Simulation summary

r2SCAN+U gives Li6Mn3Sn5O16 (space group P1) a calculated band gap E_g of 1.0 eV.
r2SCANh gives H₆MgSr₂ (space group Fm3̄m) a calculated band gap E_g of 3.1 eV.
DFT-HSE06 gives AuK₂P (space group Cmcm) a calculated band gap E_g of 1.5 eV.
DFT-HSE06 gives HgS₃Te (space group Pnma) a calculated band gap E_g of 0.9 eV.
DFT-HSE06 predicts that elpasolite Cs2LiLaBr6 (space group Fm-3m) has a calculated band gap E_g of 5.4 eV.
DFT-r2SCAN gives Ba₈Hg₂I₂O₇ (space group C222) a calculated band gap E_g of 1.1 eV.
DFT-r2SCAN gives ordered Ba₀.₅Sr₀.₅ZrN₂ (space group R3̄m) a calculated band gap E_g of 0.2 eV.
DFT-r2SCAN predicts that Fe₃Os₂ (space group R3̄m) has a calculated band gap E_g of 0.0 eV.